According to r2SCAN+rVV10, orthorhombic Mg5Rh6Sb (Immm) has a G of 84 GPa and a Young's modulus (Y) of 210 GPa. According to r2SCAN+rVV10, monoclinic S5Sc6 (C2/m) has a G of 54 GPa and a Young's modulus (Y) of 136 GPa.